1. CuPt-ordered Ga2AsP in R3m: r2SCAN meta-GGA ρ_calc 4.74 g cm⁻³, energy relative to competing phases 10 meV atom⁻¹, cohesive energy of the solid 3.46 eV per atom
2. hexagonal Mg₂Ni₃Ge in #194: r2SCAN+rVV10 total magnetic moment per atom 0.00 μB per atom
3. kesterite Ag₂ZnSnTe₄, temperature: 900, bands: hse06, carriers: holes, doping: 19: r2SCAN's bands fitted to HSE06's (with spin-orbit coupling) band gap used in the calculation (HSE06 with spin-orbit coupling) 0.69 eV
4. Sc3InN2 in P63/mmc: r2SCAN meta-GGA rms Fermi velocity 5.34 10⁵ m/s, unscreened plasma frequency along a 4.98 eV, b-axis plasma energy ħω_p 4.98 eV, plasma frequency ωp along c 1.09 eV